[HSE06] RuRh5Pd2 (I4/mmm), neutral Rh-on-Pd antisite, 32-atom cell: N(E) within ~0.4 eV of E_F = 0.944 states/eV per atom
[r²SCAN] NiPtTa4 (I422): calculated density = 16.36 g/cc, mean nearest-neighbour (NN) spacing = 2.622 Å, Ni–neighbour distance averaged over the 10 closest atoms = 2.649 Å, Pt–neighbour distance averaged over the 10 closest atoms = 2.649 Å
[WC] TaPt8 (I4/mmm), (110) surface, 11.8 Å film: electron work function = 5.23 eV
[HISS+SOC] K2PdS2(010) slab (Cmc21), 11.5 Å film: theoretical direct band gap = 2.166 eV